Compound & Space group & Case & Method & Remark & Result \\
\hline
(01$\bar{1}$2) surface of α-AlF$_{3}$ at its pentacoordinate site & - & reaction Al(acnac)3* → Al vacancy + Al(acnac)3(g) (acnac = 4-iminopent-2-en-2-olate) at a top Al atom (originally bonded to 5 F), 1.92 nm² cell & HSE06-D3(BJ)//r²SCAN+rVV10 & not checked against measurements; a state may be metastable & etch product desorption energy 4.11 eV \\
alpha-aluminum(III) oxide & - & defect pair of a substitutional C impurity at the Al site and a substitutional Ga impurity at the Al site (C$_{\mathrm{Al}}$–Ga$_{\mathrm{Al}}$), charge +3, spin 1, about C1 symmetry, nucleus: C with 3 O at 1.29 to 1.30 Å, part of the defect, 2.85 Å from the atom with the most spin & HSE06 & - & ¹³C hyperfine tensor eigenvalue with the smallest absolute value -0.39 MHz; ¹³C hyperfine principal value A$_{2}$ (intermediate in magnitude) -0.85 MHz; largest-magnitude principal value of the ¹³C hyperfine tensor 1.01 MHz; core polarisation term of the ¹³C isotropic HFCC -0.12 MHz \\
reaction chd* → cyclo[CH2CHCHCHCHCH]* + H* on Ru(0001) precovered with 2.5 acac per nm² & - & 1.59 nm² cell, acac: acetylacetonate, chd: 1,3-cyclohexadiene & RPBE//rev-vdW-DF2 & the reactant is unbound in this method, so this means little & reaction barrier measured from the adsorbed reactant 0.03 eV \\
elementary step CH$_{3}$OH(ad) → CH$_{3}$O(ad) + H(ad) on acac-modified Mo(110) (ligand density 2.3 nm⁻²) & - & 1.75 nm² cell, acac: acetylacetonate & r²SCAN+rVV10//rev-vdW-DF2 & the same calculation in rev-vdW-DF2 missed its lab check on clean surfaces' barriers; the layer has a lower arrangement that the search missed; the barrier may be too high, as the path starts above the reactants' lowest state; any barrier to entering the layer is left out & saddle-point energy with respect to the gaseous reactant -0.50 eV \\
amorphous HfO$_{2}$ on an amorphous InGa$_{3}$Zn$_{2}$O$_{8}$ substrate & - & added Al atom (bonded to 5 O at 1.80 to 1.94 Å; 1.2 Å into the amorphous InGa3Zn2O8 from the interface) at Al on Ga's site with added H (charge +1; 1.4 Å into the amorphous InGa3Zn2O8 from the interface) in a stack & HSE06 ΔSCF & atoms' shifts narrowly missed their lab check; one small model of the interface & Al 2p photoelectron binding energy E$_{b}$ (from the a-InGa$_{3}$Zn$_{2}$O$_{8}$ valence-band top, scale anchored to one experimental line) 71.84 eV \\
a-HfO$_{2}$ with F coverage of 6.7 nm⁻² & - & surface Hf atom (bonded to 5 O and F, and to Cl of the adsorbate; 3.2 Å below the adsorbate-free surface's top heavy atom) beside reacted HCl (split into Cl (on Hf) and H (on O)), coverage 0.84 per nm² & r²SCAN ΔSCF on r²SCAN+rVV10 geometries & its lab check passed, but had no case like this; one small patch, and a learned potential made the glass; the surface is metastable, as it has a lower form; other products may be lower; less sure for a transition metal in a compound & Hf 4f7/2 chemical shift referenced to the substrate's own Hf 4f7/2 line 0.51 eV; initial-state term of ΔE$_{B}$(Hf 4f7/2) relative to the substrate line 0.44 eV; final-state term of ΔE$_{B}$(Hf 4f7/2) relative to the substrate peak 0.07 eV \\
bixbyite diindium trioxide & - & substitutional Pt impurity at the In site (Pt$_{\mathrm{In}}$), S6-symmetric In site, charge +1 & HSE06 (partly with r²SCAN force constants) + T-matrix & not checked against measurements; the defect's scattering is probably a little low; a charged defect's resonance can depend on the cell's size & lowest-lying phonon scattering resonance frequency, phase-shift derived, sharp or broad 3.9 THz \\
non-crystalline HfAl$_{2}$O$_{5}$ & - & - & HSE06 on r²SCAN+rVV10 cells & a learned potential made the glass & computed HOMO-LUMO gap, band tails counted 5.89 eV \\
hexagonal La2O3 & P-3m1 & vanadium (V, which isn't a vacancy) on La's site, charge +1, spin 1/2, about Cs symmetry, nucleus: La with 7 O at 2.33 to 2.72 Å, 3.4 Å from the atom with the most spin, mean of 2 alike & DD-PBE0 on HSE06 geometries & hardly checked against measurements for such a metal; the isotropic part lacks core polarization & A$_{iso}$(¹³⁹La) 4.94 MHz; lanthanum-139 axial hyperfine parameter b (with A∥ = a + 2b) 0.29 MHz \\
bare monoclinic-phase ZrO$_{2}$ ($\bar{1}$11) substrate & - & surface O atom (bonded to 3 Zr, and to Zr of the adsorbate; 0.3 Å below the adsorbate-free surface's top heavy atom) beside intact adsorbed ZrCp(NMe2)3, coverage 0.75 per nm² & r²SCAN on r²SCAN+rVV10 geometries & - & ground-state q$_{Bader}$(O) -1.35 e; q$_{Bader}$(O) with the core hole (hole charge included) -0.84 e \\
a-SiO$_{2}$ surface at a coverage of 4.1 F nm⁻² & - & etch step (*O)SiF3 + HF(g) + HF(g) → *OH + HF(g) + SiF4(g) (HF breaking the last Si-O back bond, with a second HF as the proton's relay; once the site has reacted with 2 HF), at the Si that starts bonded to F at 1.56, F at 1.57, F at 1.57 and O at 1.60 Å, whose 1.60 Å bond breaks, 1.45 nm² cell & transition-state theory on HSE06-D3(BJ)//r²SCAN+rVV10 with a CCSD(T) cluster correction & r2SCAN+rVV10 missed its lab check on barriers; one patch of a glass that a learned potential made; one site of one small amorphous model; the surface is metastable, as it has a lower form & log10 of the elementary-step rate constant in s⁻¹ from the adsorbed state at T = 25 °C -13.6; log10 of the elementary-step rate constant in s⁻¹ from the adsorbed state at T = 250 °C -3.3; log10 of the elementary-step rate constant in s⁻¹ from the adsorbed state at T = 600 °C 2.2 \\
a-GaZnO (Ga:Zn = 5:1) & - & O atom (bonded to 2 Ga and 1 Zn; 3.92 Å from the defect) at interstitial H (charge +1; as a hydroxyl; nearest metals Ga at 2.3 Å, Ga at 2.5 Å, Zn at 2.6 Å, Ga at 2.6 Å and Zn at 3.1 Å) & r2SCAN & not checked against measurements; a learned potential made the glass; without the cell's charged background, about 0.2 eV higher per unit of positive charge; with the core hole its sign may differ & ΔE$_{B}$(O 1s, initial state) with respect to the pristine-film O average 0.43 eV; initial-state contribution to the O 1s binding energy shift, referenced to the same atom with no defect present 0.57 eV \\
interstitial hydrogen close to the interface of a-HfO$_{2}$ on 1L WS$_{2}$ & - & 6.0 Å into the amorphous HfO2 from interface 1, bonded to 1 O at charge +1, bonded to 2 Hf at charge -1 & TASK & one site in one model; shallow levels aren't counted; its depth differs with its charge & most stable charge state from VBM to CBM of ML WS$_{2}$ 1 e \\
ZrB$_{2}$ (zirconium boride) & P6/mmm & diffusion of interstitial Be & RPBE on r²SCAN geometries & not checked against measurements & migration barrier within the (001) plane 1.46 eV; migration barrier in all three dimensions 1.67 eV; E$_{int}$ − E$_{min}$, with E$_{int}$ for the true interstitial and E$_{min}$ for the lowest-energy form, on a host site 0.16 eV; migration barrier for purely interstitial diffusion, without occupying a host lattice site 1.30 eV \\
reaction Al(iPr-amd)(C2H5)* → Al(C2H5)* + iPr-amd* on Al/Cu-terminated η2-CuAl(001) (axes b < c < a) & - & iPr-amd: N,N'-diisopropylacetamidinate & rev-vdW-DF2 & a much lower path may exist & d$_{TS}$(Al-N), breaking bond 2.71 Å; TS imaginary mode frequency with a frozen slab (absolute value) 45 1/cm; Bader charge on the adsorbate in the transition state (net) -0.42 e; ΔE$_{ZPE}$‡ for the forward reaction 0.00 eV \\
W at the coincidence interface of Ir(111) with TiN(001) & - & one solute atom per 1.02 nm², matched at 16:11 surface cells, rotated by 4.3°, TiN strained by 3.6% and 0.3% & r2SCAN & not checked against measurements; an idealized interface, with no sites tried inside the TiN & E$_{seg}$^FS, solute from a bulk substitutional site in Ir to the Ir fracture surface (negative = binding) -0.32 eV \\
the reaction Si2Cl6* → SiCl2SiCl3* + Cl* on Si-terminated IrSi(011) (axes b < a < c) precovered with 10.2 P per nm² & - & 1.57 nm² cell & rev-vdW-DF2 & not checked against measurements; the surface itself rearranges; the layer rearranges into a higher form than its reference, and a lower one may exist; an adsorbed state may be short-lived & reaction energy at infinite separation of the adsorbed species 0.23 eV \\
ZnS in the layered hexagonal phase, with the layers constrained to be flat & - & stress-free & r²SCAN+rVV10 & - & V per cation 38.91 Å3; c-to-a ratio 1.464 \\
single Al adatom on Al(111) with 25% of the surface-layer atoms replaced by Co & - & - & transition-state theory on PBEsol & not checked against measurements; a lower route may have been missed; the adatom is partly embedded, or the surface buckles under it; the clean slab's structure differs between functionals; the added element's arrangement is assumed; the prefactor is assumed, and may be tenfold off & exchange frequency per pathway with a surface atom at 25 °C 1.9e-08 s⁻¹; exchange frequency per pathway with a surface atom at 100 °C 0.00026 s⁻¹; exchange frequency per pathway with a surface atom at 250 °C 13 s⁻¹; exchange frequency per pathway with a surface atom at 400 °C 5300 s⁻¹ \\
wz-AlN:Mg,Ta with 25% Mg and 12.5% Ta as percentages of all cation sites & - & (0001) film at -3% biaxial strain, one quasi-random Al30Mg12Ta6N48 cell, uniform polarization reversal through the layered hexagonal structure & r²SCAN+rVV10 & not checked against measurements & barrier height for polarization switching 456.7 meV per formula unit; E$_{reversed}$ − E$_{initial}$ (dopants fixed in place) -1.1 meV per formula unit; half of the polarisation reversal 2P_s along the c-axis 138.4 μC/cm2 \\
gaseous FeH(CO)3 & - & name: tricarbonylhydridoiron & CCSD(T)//ωB97X-D3(BJ) & not checked against measurements & vertical ionisation energy (VIE) 8.14 eV; vertical electron affinity 1.14 eV \\
encounter complex in the gas-phase protolytic reaction of AlCl3 with HBr yielding AlBrCl2 and HCl & - & spin-zero state & r²SCAN-D4//ωB97X-D3(BJ) & not checked against measurements & ΔH_298 with respect to the isolated reactants -34.8 kJ/mol \\
gaseous Pt(allyl)2 & - & name: bis(allyl)platinum & binary-encounter-Bethe (BEB) theory on G0W0 levels//ωB97X-D3(BJ) & not checked against measurements & total ionisation cross section σ$_{ion}$ for 8 eV electrons 0.0391 Å²; total ionisation cross section σ$_{ion}$ for 10 eV electrons 0.995 Å²; total ionisation cross section σ$_{ion}$ for 12 eV electrons 2.58 Å²; total ionisation cross section σ$_{ion}$ for 15 eV electrons 5.57 Å²; total ionisation cross section σ$_{ion}$ for 20 eV electrons 10.9 Å²; total ionisation cross section σ$_{ion}$ for 30 eV electrons 18.2 Å² \\
bare InP(110) & - & band of the rock of CH3 bonded to Si (the highest in wavenumber of 4 such; one mode per cell) at the reacting site after the step SiMe3(NMe2) → SiMe3* + NMe2*, 1.5 nm² cell & PBEsol & the product may have lower forms & harmonic wavenumber 851 1/cm \\